1. triclinic Cl6 K2 Pu1 (#2): r2SCAN+rVV10 shifted to the HSE06 gap long-wavelength index of refraction 1.72, ε$_{inf}$ 2.97, refractive index n (λ = 589 nm) 1.76, zero-frequency electronic birefringence Δn(0) 0.040, birefringence (λ = 589 nm) 0.050, Abbe number V$_{d}$ 26